Simulation summary

formula; functional; remark; Al-Cl bond length within the adsorbate [Å]
AlH(CH₃)Cl on Al/Ir-terminated IrAl(110); rev-vdW-DF2; a bond is so stretched that an adsorbate may be little more than its pieces; 2.27